Simulation summary

Calculations on LaYbSe2S (Cmc21) (+0.75% uniaxial strain along [010]) with r²SCAN (remark: 4f levels left out) yield a hole mass (harmonic mean over directions) of 0.538 m_e, an energy relative to the unstrained cell of 0.284 meV/atom and a uniaxial stress, positive in tension of 0.486 GPa.
Calculations on orthorhombic indium aluminum phosphide In7AlP8 (Amm2) with r2SCAN+D3(BJ) yield a hole mass (harmonic mean over directions) of 0.211 m_e.
With mBEEF, we obtain for monoclinic C6H14O5 (C2) (at 3 GPa) a hole mass (harmonic mean over directions) of 2.072 m_e.
With GGA-PBEsol, we obtain for monoclinic yttrium scandium indium nitride Y2Sc2InN5 (C2) a hole mass (harmonic mean over directions) of 0.431 m_e, a median energy of the optical transitions of 4.606 eV and an energy relative to the Imm2 order of -5.816 meV/atom.
With r²SCAN, we obtain for hexagonal lutetium copper oxide LuCuO2 (P6_3/mmc) (remark: doubtful) a hole mass (harmonic mean over directions) of 4.769 m_e.
With rVV10, we obtain for gamma-N (remark: doubtful) a hole mass (harmonic mean over directions) of 4.823 m_e.
Calculations on rhombohedral Cs2CuKRb2Sb2 (R-3m) (+1% biaxial strain parallel to (10-10)) with r²SCAN (remark: doubtful) yield a hole mass (harmonic mean over directions) of 1.719 m_e.
Calculations on monoclinic Ge3Se3SnTe (Pm) (+2.4% biaxial strain parallel to (001), zero out-of-plane strain) with r2SCAN+rVV10 yield a hole mass (harmonic mean over directions) of 0.500 m_e, an energy relative to the unstrained cell of 6.894 meV/atom and a mean in-plane stress, positive in tension of 1.780 GPa.